DFT results

Crystal, Symmetry, Functional, Calculated E_gap [eV]
K2WBr2Cl4, I4/m, r2SCAN+U+rVV10, 1.75